Computed values

PBEsol+DMFT run on ordered Hf₀.₅Ti₀.₅C in Pmmn finished: calculated band gap = 0.00 eV
HSE06 run on intermetallic TiPtCuZn in I4̄m2 finished: calculated band gap = 0.00 eV